First-principles data

LDA predicts that IrWO₄ (iridium tungsten oxide) (Cmmm) (at 5 GPa) has a density of states N(E) averaged over approximately EF ± 0.2 eV of 0.269 states/eV per atom.
LAK gives Co1 Ge2 Pd1 Pt2 Si2 (I4mm) ((001)-plane biaxial strain: +1.5%) a density of states N(E) averaged over approximately EF ± 0.2 eV of 0.192 states/eV per atom.
PW91 gives KCu4As2 (R-3m) (+1.5% biaxial strain in the (0001) plane) a density of states N(E) averaged over approximately EF ± 0.2 eV of 0.318 states/eV per atom, a strain energy per atom of 4.523 meV per atom and a direction-averaged in-plane stress σip (positive for tension) of 2.623 GPa.
r²SCAN predicts that cubic titanium(II) hydride has a density of states N(E) averaged over approximately EF ± 0.2 eV of 0.549 states/eV per atom and a mean Fermi velocity ⟨vF⟩ of 1.991 10⁵ m/s.
r²SCAN predicts that TiNbSi₄ (titanium niobium silicide) (F222) ((010)-plane biaxial strain: -3.6%) has a density of states N(E) averaged over approximately EF ± 0.2 eV of 0.244 states/eV per atom, a strain energy per atom of 64.75 meV per atom and a direction-averaged in-plane stress σip (positive for tension) of -21.48 GPa.
WC predicts that TaMoCSi (R3m) has a density of states N(E) averaged over approximately EF ± 0.2 eV of 0.807 states/eV per atom and a mean Fermi velocity ⟨vF⟩ of 3.755 10⁵ m/s.
PBE predicts that intermetallic Ni₅Al₃ (Cmmm) has a density of states N(E) averaged over approximately EF ± 0.2 eV of 0.470 states/eV per atom.
r²SCAN predicts that Ir₂PdNiSi₄ (iridium palladium nickel silicide) (Pm) has a density of states N(E) averaged over approximately EF ± 0.2 eV of 0.234 states/eV per atom.